Computed values

Within r2SCAN meta-GGA, ScMg2Cu (I4/mmm) is found to have an ε1 at 633 nm of -8.1 and an ε2 at 633 nm of 13.
In2 Ir2 Sr1 (P21/m) was studied in r2SCAN meta-GGA, where its formation energy per atom equals -0.37 eV/atom.